First-principles data

At the OFR2 level, a two-dimensional structure of C1 Se1 Ta2 Te1 (2L, parallel, top-layer Te over bottom-layer C) (remark: doubtful) shows a work function of 4.96 eV.